Computed values

A (110) film of SrLa4Ag5 intermetallic (approximately 8 Å thick) was studied in HSE06, where its density of states within about 0.2 eV of the Fermi level equals 0.775 states/eV per atom.

The (101) facet of tetragonal CuSn4 intermetallic [P4/nbm, no. 125] (8.6 Å thick film) was studied in HSE06 (remark: doubtful), where its density of states within about 0.2 eV of the Fermi level equals 0.308 states/eV per atom.

The (001) facet of monoclinic Nb2WMo8 intermetallic [C2/m, no. 12] (6.8 Å thick film) was studied in HSE06, where its density of states within about 0.2 eV of the Fermi level equals 0.752 states/eV per atom.

Within HSE06, the (110) facet of tetragonal CoPtCu intermetallic [P4mm, no. 99] (3.8 Å thick film) is found to have a density of states within about 0.2 eV of the Fermi level of 0.279 states/eV per atom, a spin polarisation near the Fermi level of -25.59 % and a largest spin moment on one atom of 2.343 μB.

Within PBEsol, the (010) facet of orthorhombic Fe2C (diiron carbide) [Pbcm, no. 57] (4.9 Å thick film) is found to have a density of states within about 0.2 eV of the Fermi level of 0.874 states/eV per atom, a spin polarisation near the Fermi level of -22.80 % and a largest spin moment on one atom of 2.271 μB.

Within vdW-DF-cx, a (10-10)-oriented trigonal Hf3C2N surface [P-3m1, no. 164] (11.2 Å thick film) is found to have a density of states within about 0.2 eV of the Fermi level of 0.366 states/eV per atom.

The (100) facet of monoclinic Zr3FeCu intermetallic [C2/m, no. 12] (7.8 Å thick film) was studied in r²SCAN+rVV10, where its density of states within about 0.2 eV of the Fermi level equals 1.002 states/eV per atom.

The (110) facet of cubic ScZrZn2 intermetallic [Fm-3m, no. 225] (4.7 Å thick film) was studied in LDA (remark: doubtful), where its density of states within about 0.2 eV of the Fermi level equals 1.392 states/eV per atom.

The (101) facet of tetragonal Mg5Ni intermetallic [P4/mmm, no. 123] (9.0 Å thick film) was studied in HSE06 (remark: doubtful), where its density of states within about 0.2 eV of the Fermi level equals 0.387 states/eV per atom.

Within HSE06, the (100) facet of monoclinic Ag2Zn3Ga2 intermetallic [C2/m, no. 12] (17.3 Å thick film) is found to have a density of states within about 0.2 eV of the Fermi level of 0.267 states/eV per atom.

Within PBEsol, the (001) facet of monoclinic PdAuCu3 intermetallic [C2/c, no. 15] (6.5 Å thick film) is found to have a density of states within about 0.2 eV of the Fermi level of 0.316 states/eV per atom.

The (100) facet of tetragonal HfNbAg intermetallic [P4/nmm, no. 129] (5.1 Å thick film) was studied in HSEsol, where its density of states within about 0.2 eV of the Fermi level equals 0.683 states/eV per atom.

Within HSE12s, the (11-20) facet of hexagonal scandium oxide (Sc3O) [P6_322, no. 182] (11.1 Å thick film) is found to have a density of states within about 0.2 eV of the Fermi level of 0.816 states/eV per atom.

The (100) surface of KRh2P2 [I4/mmm] (3.9 Å film) was studied in PBEsol, where its density of states within about 0.2 eV of the Fermi level equals 0.855 states/eV per atom.

The (111) facet of cubic calcium magnesium nitride (Ca6Mg2N) [Fm-3m, no. 225] (11.8 Å thick film) was studied in WC, where its density of states within about 0.2 eV of the Fermi level equals 0.929 states/eV per atom.

Within r2SCAN, monoclinic cobalt nickel silicide (CoNi2Si6) [C2/m, no. 12] is found to have a density of states within about 0.2 eV of the Fermi level of 0.140 states/eV per atom.

TaZn8 [I4/mmm] was studied in HSE06, where its density of states within about 0.2 eV of the Fermi level equals 0.336 states/eV per atom.

A (010) film of TaIr2 intermetallic (thickness of about 12 Å, with substitution of the outermost Ir by Au) was studied in PBEsol, where its density of states within about 0.2 eV of the Fermi level equals 0.589 states/eV per atom.

a (11-20)-oriented trigonal Sc3Sb2S surface [P-3m1, no. 164] (5.9 Å thick film) was studied in r2SCAN, where its density of states within about 0.2 eV of the Fermi level equals 0.456 states/eV per atom.

Within GAM, the (110) surface of Y3Ru2Zn [P4/mmm] (9.6 Å film) (remark: doubtful) is found to have a density of states within about 0.2 eV of the Fermi level of 0.800 states/eV per atom.

rhombohedral copper nickel germanide (Cu2Ni3Ge2) [R-3m, no. 166] was studied in optPBE-vdW, where its density of states within about 0.2 eV of the Fermi level equals 0.458 states/eV per atom.

orthorhombic Mg2Zn3Ga4 intermetallic [Fmmm, no. 69] was studied in PBEsol, where its density of states within about 0.2 eV of the Fermi level equals 0.348 states/eV per atom.

Within HSE06, the (110) facet of tetragonal Sr4ZnIn intermetallic [P4/mmm, no. 123] (8.4 Å thick film) is found to have a density of states within about 0.2 eV of the Fermi level of 0.738 states/eV per atom.

The (10-10) surface of NiAuSn6 [R-3] (9.2 Å film) was studied in TM, where its density of states within about 0.2 eV of the Fermi level equals 0.429 states/eV per atom.

The (100) surface of BaPdSi3 [I4mm] (4.4 Å film) was studied in r²SCAN+SOC, where its density of states within about 0.2 eV of the Fermi level equals 0.504 states/eV per atom.

Within r2SCAN, the (10-10) surface of Cu11Al [P-62m] (11.4 Å film) (remark: doubtful) is found to have a density of states within about 0.2 eV of the Fermi level of 0.347 states/eV per atom.

Within PBEsol, the (10-10) facet of trigonal Ti2C (dititanium carbide) [P-3m1, no. 164] (10.5 Å thick film) is found to have a density of states within about 0.2 eV of the Fermi level of 1.070 states/eV per atom.

A (100) film of FeSb2O6 (about 9 Å thick) was studied in LDA, where its density of states within about 0.2 eV of the Fermi level equals 0.289 states/eV per atom, its spin polarisation near the Fermi level equals -62.54 % and its largest spin moment on one atom equals 3.665 μB.

The (010) facet of orthorhombic Hf6CoPd2 intermetallic [Amm2, no. 38] (13.7 Å thick film) was studied in BEEF-vdW, where its density of states within about 0.2 eV of the Fermi level equals 0.967 states/eV per atom.

The (001) facet of cubic europium platinum germanide (EuPtGe) [P2_13, no. 198] (6.5 Å thick film) was studied in r2SCAN, where its density of states within about 0.2 eV of the Fermi level equals 1.496 states/eV per atom, its spin polarisation near the Fermi level equals 68.65 % and its largest spin moment on one atom equals 6.903 μB.

Within N12, the (001) facet of monoclinic lanthanum zirconium telluride (LaZrTe3) [C2/m, no. 12] (9.4 Å thick film) is found to have a density of states within about 0.2 eV of the Fermi level of 0.647 states/eV per atom.

hexagonal magnesium yttrium platinum silicide (Mg3Y3PtSi2) [P-62m, no. 189] was studied in LDA, where its density of states within about 0.2 eV of the Fermi level equals 0.424 states/eV per atom.